Simulation summary

Crystal; Method; Remark; Activation barrier from the separately adsorbed reactants [eV]
MoOCl3* + Al* → MoOCl2* + AlCl* step on the (110) surface of Mo; optB88-vdW//rev-vdW-DF2; "the same calculation in rev-vdW-DF2 missed its lab check; the saddle is mainly another motion than the bond's breaking; further bonds break past the saddle"; 0.47